Computed values

Crystal	Space group	Case	Theory	Remark	a_iso(⁶⁷Zn) [MHz]	Zn-67 anisotropic HFCC A_dip (A∥ = A_iso + 2A_dip) [MHz]
wurtzite ZnO	P63mc	Ag on Zn's site next to In on Zn's site, charge +1, spin 1/2, about C1 symmetry, nucleus: Zn with 4 O at 1.96 to 1.99 Å, 3.06 Å from the atom with the most spin	PBEsol on HSE06 geometries	the isotropic part lacks core polarization	-4.92	1.17